rev-vdW-DF2 run on solid Zn2(C7H14NS2)4 (C7H14NS2 has SMILES CCCCN(CC)C(=S)[S-]), molecular crystal, space group Pbca, 4 formula units per primitive cell, an ordered model of a disordered crystal finished: mean distance between bonded zinc and sulfur atoms = 2.369 Å, closest approach of sulfur and hydrogen atoms in different molecules = 2.57 Å, closest approach of carbon and hydrogen atoms in different molecules = 2.73 Å, shortest intermolecular d(H···H) = 2.18 Å, closest approach of zinc and carbon atoms in different molecules = 3.96 Å